Computed values

Formula	Symmetry	System	Method	Remark	Result
rhombohedral H3OBr	R3m	N-on-O substitution, 1 out of 9	PBEsol+D3(BJ)	doubtful: differences from other cells or methods may come from unequal k-meshes, smearings or other settings	largest spin moment on one atom 0.243 μB
SrAu2SnSe2S2	C2	-	r2SCANh	-	computed band gap 1.57 eV